Na2PtSe2 (space group Cmc21) by r²SCAN+rVV10 → atomic volume 22 Å³/atom
CaZn (space group Cmcm) by isotropic Eliashberg theory in PBEsol → superconducting transition temperature from isotropic Eliashberg theory 0.2 K
NaCl-type ScP by PBEsol → constant-volume pressure rise per kelvin at 300 K from DFT-PBEsol 2.84 MPa/K
CaCu4P2 (space group P4_2/mnm) by r2SCAN → net spin moment 0.0 Bohr magnetons per atom
NaZr2N3 (space group Immm) by DD-RSH-CAM with spin-orbit coupling → computed difference between the lowest direct and fundamental band gaps (E_dir − E_g) in DD-RSH-CAM 0.22 eV
ThBiAs (space group P4/nmm) by PBEsol → ρ(300 K) for 8 nm × 8 nm wire 40.3 μΩ·cm
EuSn2Cl6 (space group P-62m) by r²SCAN+rVV10 (remark: the magnetic order is undecided) → net spin moment 0.8 Bohr magnetons per atom
CaZrF6 (space group Cmme) by HSE06 → computed band gap 8.6 eV
BaHf3S6 (space group C2/m), wavelength: 633, thickness: 10 by PBEsol → red–green coordinate a* -11, color coordinate b* -12, C* value in CIELAB colour space 17, planar-surface α_s 63 %, luminous transmittance in daylight (10 nm film) 71 %, bandwidth of hyperbolic dispersion 1.08 eV
Sc2TlC (space group R-3m) by r2SCAN → density ρ 6.83 g/cm³, cohesive energy 5.07 eV atom⁻¹, Fermi-level density of states 0.256 per eV per atom
RbHTe (space group P-3m1) by r2SCAN → rigidity modulus 4 GPa, Young's modulus 10.6 GPa
C15 CaPt2 (space group Fd-3m) by r2SCAN → planar-surface α_s 37 %, negative of the ratio of the real to the imaginary part of the permittivity at 633 nm 0.39, reflectance R at λ = 633 nm 59 %, luminous transmittance in daylight (10 nm film) 28 %, reflectivity difference ΔR between polarisations at λ = 633 nm 0 points, plasma frequency anisotropy ω_p,mid/ω_p,max along the principal axes 1
Ca3SbF4 (space group P4/mmm) by r²SCAN+rVV10 → density ρ 3.87 g/cm³, formation energy with respect to competing phases -1 meV atom⁻¹, cohesive energy 5.11 eV atom⁻¹, Fermi-level density of states 0.08 per eV per atom
chalcopyrite ZnSiAs2 by HSE06 → computed min. direct gap 1.75 eV [experimental value: smallest direct gap = 2.13 eV (300 K, A transition, electroreflectance)]
Zn2NF (space group Pmc2_1) by r2SCAN → atomic volume 14 Å³/atom
BiTaO4 (space group C2221) by r2SCAN → computed band gap 3.8 eV [experimental value: BiTaO4 (phase not stated): band gap = 2.6 eV]
LiBePO4 (space group Pna21) by r²SCAN+rVV10 (remark: without LO-TO splitting) → highest phonon wavenumber at q = 0 (without LO–TO splitting) 1189 cm-1
RbMgSF (space group P6_3mc) by r²SCAN+rVV10 → ΔE_f -2.4 eV atom⁻¹
NbO2I (space group P4mm) by r2SCAN → high-frequency dielectric constant ε_∞ 5.66
Pb2SbCl (space group P6_3/mmc) by r²SCAN+rVV10 → atomic volume 31 Å³/atom
Cs2AuScI6 (space group P4/mmm) by rev-vdW-DF2 → ΔE_f -1.1 eV atom⁻¹
CsNbF6 (space group R-3) by r²SCAN+rVV10 → net spin moment 0.0 Bohr magnetons per atom
CuCrF6 (space group R-3) by r²SCAN+U → net spin moment 0.1 Bohr magnetons per atom
K3Ba3AsP2 (space group P-62m) by an optimally tuned hybrid (PBE-based, with a spin-orbit correction) → min. direct gap minus E_g (optimally tuned hybrid DFT) 0.00 eV